formula, space group, functional, result
tetragonal SrAgAl6, "P4/mmm, #123", DFT-r2SCAN, average volume per atom 20.7 Å3/atom
Cs4SnBr6, R-3c, r²SCAN+rVV10, dNN(Sn–Br) 3.00 Å; dNN(Cs–Br) 3.54 Å